Calculated properties

Q: What does one-shot HSE06 on r²SCAN+rVV10 orbitals and geometries give for an isolated slab with 5 metal-atom layers built from bulk ferroelectric Pca21 Hf0.5Zr0.5O2 in the (111) orientation (polar axis c, Hf and Zr in alternate planes, with 1 HCl taken up on each face per 45 Å² cell) (remark: not checked against measurements; includes the effect of the field from its faces' net charge)?
A: The surface excess energy per unit area relative to the parent crystal and gaseous HCl at 0 K, averaged over both sides is 0.685 J/m2, the total energy referenced to the bulk monoclinic (P21/c) crystal and isolated HCl molecules at T = 0 K is 260.3 meV per cation and the adsorption energy per HCl relative to the bare film (negative if favorable) is -1.728 eV.

Q: What does PBEsol on r²SCAN+rVV10 geometries give for an isolated slab with 4 metal-atom layers built from bulk P21/c HfO2 in the (001) orientation (in-plane lattice relaxed, with areas as cut, bare) (remark: not checked against measurements; the film left that phase as it relaxed, and what it became depends on the search)?
A: The surface excess energy per unit area relative to the parent crystal, averaged over both sides is 1.090 J/m2, the energy above the bulk monoclinic (P21/c) polymorph is 448.5 meV per cation and the absolute electrostatic potential energy difference between the vacuum regions on either side of the slab is 0.00 eV.

Q: What does r²SCAN on r²SCAN+rVV10 geometries give for a free-standing (111) film of 5 cation layers cut from polar orthorhombic (Pca21) ZrO2 (polar axis c, with 4 × (O replaced by 2 F) on each face per 46 Å² cell) (remark: not checked against measurements; includes the effect of the field from its faces' net charge)?
A: The surface excess energy per unit area, averaged over the top and bottom surfaces and referenced to the crystal and free HF and H2O at 0 K is -1.031 J/m2, the energy measured from bulk monoclinic (P21/c) and reservoirs of free HF and H2O at 0 K is -244.6 meV per cation and the reaction energy relative to the bare film per O replaced by 2 F, consuming HF and releasing H2O (negative if favorable) is -1.699 eV.